Computed values

We ran r2SCAN ΔSCF on r2SCAN+rVV10 geometries on a surface Hf atom (bonded to 4 O and 2 F, and to F of the adsorbate; 3.4 Å below the adsorbate-free surface's top heavy atom) beside intact adsorbed WF6 on a-HfO2 with F coverage of 6.7 nm⁻² (surface coverage 0.84 nm⁻²) (remark: its lab check passed, but had no case like this; one small patch, and a learned potential made the glass; the surface is metastable, as it has a lower form; its calibration, in a metal, may not carry over; a bond of the surface opens; less sure for a transition metal in a compound) and found that its Hf 4f7/2 binding energy (referenced to the vacuum level of the adsorbate-free surface, calibrated to one measured line) is 22.79 eV.